Computed values

Q: What does r2SCAN + spin-orbit coupling give for monoclinic LaSnF5 (C2/c)?
A: The magnitude of the valence-band spin splitting is 0.00 meV, the linear-in-k valence-band spin-splitting parameter is 0.00 eV Å, the CB spin splitting is 0.00 meV and the CB spin-splitting coefficient α is 0.00 eV Å.

Task: estimate the r2SCAN + spin-orbit coupling result for triclinic C10H8Br2N2Zn (P-1).
Answer: magnitude of the valence-band spin splitting 0.00 meV, linear-in-k valence-band spin-splitting parameter 0.00 eV Å, CB spin splitting 0.00 meV and CB spin-splitting coefficient α 0.00 eV Å

Task: estimate the r2SCAN + spin-orbit coupling result for ScTa(PO4)2(SO4) (Cc).
Answer: magnitude of the valence-band spin splitting 0.00 meV, CB spin splitting 12 meV and CB spin-splitting coefficient α 0.10 eV Å

Task: estimate the r2SCAN + spin-orbit coupling result for SbSCl (Pnma).
Answer: magnitude of the valence-band spin splitting 0.00 meV, linear-in-k valence-band spin-splitting parameter 0.00 eV Å, CB spin splitting 0.00 meV and CB spin-splitting coefficient α 0.00 eV Å

Task: estimate the r2SCAN + spin-orbit coupling result for CsAuSnS3 (C2/m).
Answer: magnitude of the valence-band spin splitting 0.00 meV, linear-in-k valence-band spin-splitting parameter 0.00 eV Å, CB spin splitting 0.00 meV and CB spin-splitting coefficient α 0.00 eV Å

Task: estimate the r2SCAN + spin-orbit coupling result for Sr6BiAl(BO3)6 (R-3).
Answer: magnitude of the valence-band spin splitting 0.00 meV, linear-in-k valence-band spin-splitting parameter 0.00 eV Å, CB spin splitting 0.00 meV and CB spin-splitting coefficient α 0.00 eV Å

Q: What does r2SCAN + spin-orbit coupling give for triclinic C8H5BrN2S (P-1)?
A: The magnitude of the valence-band spin splitting is 0.00 meV, the linear-in-k valence-band spin-splitting parameter is 0.00 eV Å, the CB spin splitting is 0.00 meV and the CB spin-splitting coefficient α is 0.00 eV Å.

Q: What does r2SCAN + spin-orbit coupling give for orthorhombic RbNaReH9 (Pnma)?
A: The magnitude of the valence-band spin splitting is 0.00 meV, the linear-in-k valence-band spin-splitting parameter is 0.00 eV Å, the CB spin splitting is 0.00 meV and the CB spin-splitting coefficient α is 0.00 eV Å.

Q: What does r2SCAN + spin-orbit coupling give for orthorhombic KHfF5 (Immm)?
A: The magnitude of the valence-band spin splitting is 0.00 meV, the linear-in-k valence-band spin-splitting parameter is 0.00 eV Å, the CB spin splitting is 0.00 meV and the CB spin-splitting coefficient α is 0.00 eV Å.

Task: estimate the r2SCAN + spin-orbit coupling result for monoclinic MgGa2O4 (Cm).
Answer: magnitude of the valence-band spin splitting 2 meV and CB spin splitting 0.00 meV

Task: estimate the r2SCAN + spin-orbit coupling result for monoclinic SrP2O6 (P21/c).
Answer: magnitude of the valence-band spin splitting 0.00 meV, linear-in-k valence-band spin-splitting parameter 0.00 eV Å, CB spin splitting 0.00 meV and CB spin-splitting coefficient α 0.00 eV Å

Task: estimate the r2SCAN + spin-orbit coupling result for Ba5P3H (P63/mcm).
Answer: magnitude of the valence-band spin splitting 0.00 meV, linear-in-k valence-band spin-splitting parameter 0.00 eV Å, CB spin splitting 0.00 meV and CB spin-splitting coefficient α 0.00 eV Å